Computed values

When gold aluminum sulfide (AuAlS$_{2}$) (space group R-3m, rhombohedral) (-1% biaxial strain in the (0001) plane) is calculated with PET-MAD-S 1.6 (machine-learned potential), the energy relative to the unstrained cell is 1.670 meV/atom and the mean in-plane stress, positive in tension is -1.430 GPa.
We ran LAK on Al$_{2}$InP$_{2}$Sb (space group Cm, monoclinic) (-1.2% uniaxial strain along [100]) and found that its calculated band gap is 1.65 eV.